First-principles data

Re_6 on the α-cristobalite SiO₂(101) surface, surface F concentration 4.9 nm⁻², most favorable adsorption geometry found, cluster unreacted with the surface by DFT-PBEsol (remark: the same calculation in r2SCAN+rVV10 missed its lab check; rests on an intact structure that is metastable against reacting with the surface) => binding energy per atom against isolated adatoms (positive if bound) 4.99 eV, energy per atom relative to the bulk metal 3.74 eV, binding energy per atom against free atoms (positive if bound) 5.05 eV, energy to split into adsorbed clusters of 3 and 3 atoms 11.07 eV